Computed values

compound	symmetry	case	functional	remark	energy relative to the P3121 phase [meV atom⁻¹]
α-B2O3	P3_121	P31 before optimization	BLYP	doubtful: it includes the strain energy of another functional's geometry	-0.05